Ti2Cr2C3N [R-3m] by HSE06 → calculated E_g 0.00 eV
15R-ZnS [R3m] by r2SCAN → calculated widest band gap in the vicinity of the Fermi level 2.762 eV, calculated E_gap (HOMO-LUMO) 2.762 eV; vs experimental value: ZnS (sphalerite, F-43m): band gap 3.6 eV
beta-cobalt by PBEsol → a-axis lattice constant 3.464 angstrom, volumetric mass density 9.418 g/cm^3, mean nearest-neighbour distance 2.449 angstrom, min. internuclear distance 2.449 angstrom; vs experimental value: a = 3.544 Å (β, face-centered cubic, powder, 291 K, annealed at 793-823 K and quenched, X-ray diffraction), density 8.8 g/cm³ (fcc, 298 K)
Ni3Mo [No. 194], Co substitutional on Mo, 1 in 6 by HSE06 → density of states within about 0.4 eV of the Fermi energy 0.397 states/eV per atom, spin polarization near the Fermi level -1.42 %, M_tot per cell 2.365 Bohr magnetons, largest local spin magnetic moment μ_spin 2.432 Bohr magnetons
FeCoPt2 [Cm], (010) surface, 8.0 Å film by EAM (force field) → surface energy σ 2.76 J m⁻²
cobalt phosphoselenide (CoPSe) [No. 14], (100) surface plane, 11.1 Å film by r2SCAN+rVV10 → surface energy σ 0.87 J m⁻²
GaIn3As3Sb [No. 160], Fe substitutional on Ga, 1 in 4 by B3LYP (remark: doubtful: the moment doesn't fit the electron count, so bands are partly filled on this k-mesh) → calculated E_gap (HOMO-LUMO) 0.000 eV, M_tot per cell 4.75 Bohr magnetons, largest local spin magnetic moment μ_spin 3.647 Bohr magnetons
AlGa4N2P3 [No. 160], Ge substitutional on Ga (site 3 of 4), 1 in 12 by r2SCAN+SOC → density of states within about 0.4 eV of the Fermi energy 0.080 states/eV per atom
BaMgGa [P4/nmm] by PBEsol → density of states within about 0.4 eV of the Fermi energy 0.753 states/eV per atom
Al4CoTi (010) [No. 38], 3.9 Å film by r2SCAN → work function φ 4.35 eV
Y5CS5 [P-1], neutral C interstitial, 33-atom cell by r2SCAN → density of states within about 0.4 eV of the Fermi energy 0.137 states/eV per atom
GaIn3P2Sb2 [No. 160], neutral missing In atom (next to 4 P), 32-atom cell, from the pure elements by r2SCAN → defect formation enthalpy ΔH_f 3.95 eV
Pb6S2SeTe3 [No. 5], neutral Se on the S site (site 1 of 2), 36-atom cell by HSE06 → calculated widest band gap in the vicinity of the Fermi level 0.974 eV, calculated E_gap (HOMO-LUMO) 0.974 eV
PtCo (001) [No. 129], 7.2 Å film by HSE06 (remark: doubtful) → work function φ 5.28 eV
zirconium trisulfide (ZrS3) [No. 11], Fe substitutional on S (site 1 of 3), 2.78% Fe by rVV10 → calculated widest band gap in the vicinity of the Fermi level 0.597 eV, calculated E_gap (HOMO-LUMO) 0.597 eV; vs experimental value: undoped ZrS3 (ZrSe3 type, P21/m): optical gap 2.08 eV (single crystal, indirect exciton gap, E perpendicular to b, optical absorption)
Sc5RhPd4 [P4/mmm], (110) surface, 9.2 Å film by HSE06 → work function φ 3.67 eV
CoMgO3 (10-11) [No. 148], 8.1 Å film by HSE06 → electron affinity (EA) 3.77 eV
ReSc6O12 [No. 148], neutral missing Sc atom, 38-atom cell, from the pure elements by r2SCAN+D3(BJ)-ATM (remark: doubtful: it includes the strain energy of another functional's geometry) → defect formation enthalpy ΔH_f 10.78 eV
SrPtCuAs2 [P4/nmm] by PBEsol → calculated E_g 0.00 eV
MoNb4Ta2C7 [No. 166], Sn substitutional on Ta, 16.7% Sn by r2SCAN → a-axis lattice constant 3.167 angstrom, length of lattice vector c 54.10 angstrom, mean dopant–neighbour distance over the 6 closest atoms 2.267 angstrom, relative variation of the volume per atom 0.983 %
indium bismuthide (InBi) [No. 187], Hg substitutional on In, 1 in 18 by r2SCAN+SOC (remark: doubtful) → substitutional energy -0.12 eV
W4Mn [I4/m], (100) surface, 3.4 Å film by HISS (remark: doubtful: it includes the strain energy of another functional's geometry) → surface energy σ 3.28 J m⁻²
CoLaSb2 (100) [No. 129], 4.3 Å film by PBEsol → electron affinity (EA) 4.02 eV
InBiBa2Se5 [No. 36] by DD-r2SCANH → calculated widest band gap in the vicinity of the Fermi level 2.138 eV, calculated E_gap (HOMO-LUMO) 2.138 eV; vs experimental value: band gap 1.4 eV